Within r²SCAN, Zr3AlC [Cmcm] is found to have a ΔEf of -0.68 eV/atom. Within HSE, BaSr2O3 [P-3m1, #164] is found to have a ΔEf of -2.67 eV/atom. Within r²SCAN+rVV10, Ag2CdSiTe4 [I-4, #82] is found to have a ΔEf of -0.19 eV/atom. Within r²SCAN, ZrFe3Si2 [C2/m] is found to have a ΔEf of -0.46 eV/atom.